Calculated properties

[r²SCAN] Sr3Al4 [Immm]: shear modulus μ = 22.5 GPa, Young's modulus of elasticity = 55.3 GPa, Poisson's ratio = 0.23, mass per unit volume = 2.80 g/cm^3, bulk modulus −V(∂P/∂V) = 33.6 GPa, universal elastic anisotropy index = 0.42
[r²SCAN] Hf3Ir2CuAl3 [P-62m]: shear modulus μ = 81.5 GPa, Young's modulus of elasticity = 211 GPa, Poisson's ratio = 0.29, mass per unit volume = 11.8 g/cm^3, bulk modulus −V(∂P/∂V) = 169 GPa, universal elastic anisotropy index = 1.0